First-principles data

Calculations on K0.5Na0.5Ta0.5Nb0.5O3/KxAg1−xTaO3 (x = 0.5), pseudomorphic on SrTiO3(001) with a dielectric-dependent hybrid with spin–orbit coupling yield a valence band lineup (K0.5Na0.5Ta0.5Nb0.5O3 measured from K0.5Ag0.5TaO3) of -0.339 eV, a theoretical Eg(K0.5Na0.5Ta0.5Nb0.5O3) of 3.525 eV and a theoretical Eg(K0.5Ag0.5TaO3) of 3.496 eV.
With r²SCAN+rVV10, we obtain for a film of Hf3Si2(100) [P4/mbm] on Ga2AsP(001) [P-4m2] [zincblende (100)] (remark: this method failed a lab check: work of separation) an interfacial work of separation of 2.75 J m⁻².
With dielectric-dependent PBE0, we obtain for amorphous Sn0.7Nb0.3O2.15 on InP (remark: a learned potential made the glass; this method failed its lab check) a theoretical insulator band gap of 4.280 eV.
With r²SCAN+rVV10, we obtain for Pnma ZrGe(110) on P4mm BaTiO3(110) a shortest film–substrate distance of 2.05 Å and an interface dipole potential step ΔV of 0.12 eV.
With HSE06 with spin–orbit coupling, we obtain for InP/In0.8125Al0.1875As0.875P0.125, pseudomorphic on InP(001) a conduction band lineup (In0.8125Al0.1875As0.875P0.125 measured from InP) of -0.153 eV, a valence band lineup (InP measured from In0.8125Al0.1875As0.875P0.125) of -0.366 eV, a theoretical Eg(InP) of 1.384 eV and a theoretical Eg(In0.8125Al0.1875As0.875P0.125) of 0.865 eV.
Calculations on Zr dopant on the interfacial Ti site of the TiSi(101)/Si(001) contact (2D concentration of 1.69×10¹⁴ atoms per cm²) with r²SCAN (remark: an idealized interface; this method failed its lab check) yield an energy to transfer the dopant from the TiSi interior to the interface of -0.04 eV and an electron Schottky barrier height shift, doped minus undoped of -0.01 eV.
With r²SCAN, we obtain for InP (No. 216) (remark: a coarse k-mesh leaves it low) a dielectric constant ε(∞) of 9.2. Measurements on InP (F-43m) find an electronic permittivity of 9.3 (zincblende, 77 K).
With r²SCAN+rVV10 with HSE06 band edges, we obtain for Fd-3m SrPd2(111) on P4mm PbTiO3(100) (remark: this method failed a lab check: a barrier's change between two metals on one substrate) a φBn of 0.28 eV and a φBp of 2.58 eV.
With r²SCAN+rVV10 with HSE06 band edges, we obtain for monolayer Bi2Se3 on Ru(10-10) (remark: the sheet didn't stay whole; this method failed a lab check: a barrier's change between two contacts, against spectra) a φBp of 1.382 eV.
Calculations on a film of Fe3Al2Si4(010) [Cmcm] on BaTiO3(110) [P4mm] with r²SCAN+rVV10 (remark: this method failed a lab check: work of separation) yield an interfacial work of separation of 2.10 J m⁻².
Calculations on Cd0.625Mg0.375S0.1875Se0.8125/Cd0.4375Mg0.5625S0.625Se0.375, pseudomorphic on InP(110) with HSE06 with spin–orbit coupling yield a conduction band lineup (Cd0.4375Mg0.5625S0.625Se0.375 measured from Cd0.625Mg0.375S0.1875Se0.8125) of 0.206 eV, a valence band lineup (Cd0.625Mg0.375S0.1875Se0.8125 measured from Cd0.4375Mg0.5625S0.625Se0.375) of 0.419 eV, a theoretical Eg(Cd0.625Mg0.375S0.1875Se0.8125) of 2.155 eV and a theoretical Eg(Cd0.4375Mg0.5625S0.625Se0.375) of 2.780 eV.
With r²SCAN, we obtain for YNi5 in contact with GaN(0001) an interfacial energy of 1.28 J m⁻².
With r²SCAN with HSE06 band edges, we obtain for Ni3B on AlGaN2(000-1) (remark: this method failed its lab check) a φBn of 1.98 eV and a φBp of 2.21 eV.
Calculations on the Rb2SnCl6(111) [Fm-3m]/CaCrO4(100) [I4_1/amd] heterojunction with r²SCAN+rVV10 with HSE06 band edges yield a valence band lineup (Rb2SnCl6 measured from CaCrO4) of 0.13 eV and a conduction band lineup (Rb2SnCl6 measured from CaCrO4) of 0.34 eV.
Calculations on a film of YAg(110) [Pm-3m] on SnF3(110) [Fm-3m] with r²SCAN+rVV10 yield a shortest film–substrate distance of 2.12 Å and an interface dipole potential step ΔV of -2.02 eV.
Calculations on the CrB4(101) [Pnnm]/InN(10-10) [P6_3mc] contact with r²SCAN+rVV10 with HSE06 band edges (remark: this method failed a lab check: a barrier's change between two metals on one substrate) yield a φBn of -0.75 eV and a φBp of 1.44 eV.